Simulation summary

SrFeNiP<sub>2</sub> (I-4m2) was studied in r²SCAN, where its orbital-resolved DOS at E<sub>F</sub> for Sr 4d (eV⁻¹ per Sr atom) equals 0.21, its orbital-resolved DOS at E<sub>F</sub> for Fe 3d (eV⁻¹ per Fe atom) equals 0.49, its orbital-resolved DOS at E<sub>F</sub> for Ni 3d (eV⁻¹ per Ni atom) equals 0.46 and its orbital-resolved DOS at E<sub>F</sub> for P 3p (eV⁻¹ per P atom) equals 0.29.

Sc<sub>2</sub>Rh<sub>2</sub>GaAl<sub>3</sub> (Cm) was studied in r²SCAN, where its orbital-resolved DOS at E<sub>F</sub> for Sc 3d (eV⁻¹ per Sc atom) equals 0.88, its orbital-resolved DOS at E<sub>F</sub> for Rh 4d (eV⁻¹ per Rh atom) equals 0.37, its orbital-resolved DOS at E<sub>F</sub> for Ga 4s (eV⁻¹ per Ga atom) equals 0.042, its orbital-resolved DOS at E<sub>F</sub> for Ga 4p (eV⁻¹ per Ga atom) equals 0.41 and its orbital-resolved DOS at E<sub>F</sub> for Al 3p (eV⁻¹ per Al atom) equals 0.41.

Within r²SCAN, Ti<sub>5</sub>Re<sub>4</sub>Ga (P4/mmm) is found to have an orbital-resolved DOS at E<sub>F</sub> for Ti 3d (eV⁻¹ per Ti atom) of 0.54, an orbital-resolved DOS at E<sub>F</sub> for Re 5d (eV⁻¹ per Re atom) of 0.57, an orbital-resolved DOS at E<sub>F</sub> for Ga 4s (eV⁻¹ per Ga atom) of 0.014 and an orbital-resolved DOS at E<sub>F</sub> for Ga 4p (eV⁻¹ per Ga atom) of 0.25.

BaAu<sub>11</sub>In (C2/m) was studied in r²SCAN, where its orbital-resolved DOS at E<sub>F</sub> for Ba 5d (eV⁻¹ per Ba atom) equals 0.34, its orbital-resolved DOS at E<sub>F</sub> for Au 5d (eV⁻¹ per Au atom) equals 0.078, its orbital-resolved DOS at E<sub>F</sub> for In 5s (eV⁻¹ per In atom) equals 0.077 and its orbital-resolved DOS at E<sub>F</sub> for In 5p (eV⁻¹ per In atom) equals 0.49.